[PBE0-D3(BJ)/SMD//B3LYP-D4 with 12 explicit outer waters] equilibrium in water between reactants [Au(H₂O)₂]⁺ + C₂H₇NO and products [Au(C₂H₇NO)(H₂O)]⁺ + H₂O, ligand, in any protonation state: ethanolamine (remark: the same calculation in ωB97M-V/SMD missed its lab check; the method's mean absolute error on like measurements is 2.2 log units): log K for binding at 25 °C = 9.8
[r2SCAN+rVV10//rev-vdW-DF2] the reaction CH3I* → CH3* + I* on Al-terminated Al3Ta(110) (remark: not checked against measurements): reaction energy at infinite separation of the adsorbed species = -1.65 eV